Simulation summary

According to HSE06 (relaxed in HSE06) + transition-state theory with r²SCAN prefactors, a single F-for-O substitution in an amorphous oxide with cation composition In:Ga:Zn = 4:1:1 (mean of the values at the individual sites) (remark: a learned potential made the glass; not checked against measurements; a lower hop is often missed; one hop doesn't show how mobile it is) has a log10 of the F jump frequency per second via the lowest-barrier path, q = +1, at 100 °C of -8.7, a log10 of the F jump frequency per second via the lowest-barrier path, q = +1, at 250 °C of -2.4 and a log10 of the F jump frequency per second via the lowest-barrier path, q = +1, at 400 °C of 1.1. At the HSE06 + transition-state theory with r²SCAN prefactors level, interstitial Cl in a-InGaZnO4 at a reduced density of 5.24 g/cm³ (mean of the values at the individual sites) (remark: a learned potential made the glass; not checked against measurements; a lower hop is often missed; one hop doesn't show how mobile it is; leaves out hops that are too fast for the theory, which lowers the mean) shows a log10 of the Cl jump frequency per second via the lowest-barrier path, q = -1, at 100 °C of 3.0, a log10 of the Cl jump frequency per second via the lowest-barrier path, q = -1, at 250 °C of 5.7 and a log10 of the Cl jump frequency per second via the lowest-barrier path, q = -1, at 400 °C of 7.3.